Crystal  Symmetry  System  Theory  Result
Pt$_{2}$Ni$_{2}$GeSi$_{3}$  Pm  point defect Vac$_{\mathrm{Pt}}^{×}$ (site 2 of 2), 32-atom cell, from the pure elements  DFT-PBEsol  formation energy 2.04 eV
NbC  I4/mmm  neutral C interstitial, under +1.6% of biaxial strain in the (001) plane, 32-atom cell  DFT-PBE  density of states within about 0.4 eV of the Fermi level 0.361 states/eV per atom
alpha-BeCl$_{2}$  Ibam  point defect Se$_{\mathrm{Cl}}$, 25% Se  DFT-PBE  net spin moment of the cell 1 μB; largest spin moment on one atom 0.531 μB
cotunnite-type BaH$_{2}$  -  (010)-oriented surface, 10.3 Å film  DFT-PBE  calculated smallest direct gap 2.658 eV